DFT results

crystal; symmetry; case; experiment; method; remark; surface energy γ [J m⁻²]
BiSeCl; Pnma; (010) surface, 8.3 Å film; -; MACE-MPA-0 (machine-learned potential); -; 0.28
calcium magnesium silicide(010) slab; Pnma; 11.0 Å slab; -; GGA-PBEsol; -; 1.10
rutile-type silicon dioxide(001) slab; -; 5.3 Å slab; SiO2 (amorphous): mean surface energy = 0.259 J/m² (296 K, surface in air, HF solution calorimetry); LDA; -; 1.62
As₃Ga₃In₂P₂(010) slab; Imm2; 4.1 Å slab; -; LDA; doubtful: it includes the strain energy of another functional's geometry; 0.65
lithium bismuthide(0001) slab; P6₃/mmc; 4.2 Å slab; -; GGA-PBEsol; -; 0.40
CNV₂(110) slab; P4/mmm; 6.2 Å slab; -; LDA; -; 1.73
CuLaOSb(100) slab; P4/nmm; 4.1 Å slab; -; MACE-MPA-0 (machine-learned potential); -; 0.65
Ga₃PSb₂(010) slab; Imm2; 19.0 Å slab; -; GGA-PBEsol; doubtful: it includes the strain energy of another functional's geometry; 0.56
Hf2TiCN2; I4/mmm; (110) surface, 8.9 Å film; -; PET-OMat-S (machine-learned potential); -; 1.28
zinc germanium nitride(11-20) slab; R3m; 8.1 Å slab; -; PET-OMAD-S (machine-learned potential); -; 1.27
Pt₂Si₂Th(100) slab; P4/nmm; 4.3 Å slab; -; LDA; doubtful: it includes the strain energy of another functional's geometry; 1.73
Fe₂Ni(0001) slab; P-3m1; 4.8 Å slab; -; GGA-PBEsol; -; 2.52
HfSi₂Ti(010) slab; Pmn2₁; 19.9 Å slab; -; GGA-PBE; doubtful: it includes the strain energy of another functional's geometry; 2.61
fcc Ir; Fm-3m; (001) surface, 21.1 Å film; -; GGA-PBE; doubtful: it includes the strain energy of another functional's geometry; 2.76
Al₂In(10-10) slab; P-3m1; 15.9 Å slab; -; PET-MAD-S 1.6 (machine-learned potential); -; 0.38
Al₂GaPtRu₂(100) slab; Cmmm; 8.5 Å slab; -; LDA; doubtful: it includes the strain energy of another functional's geometry; 2.50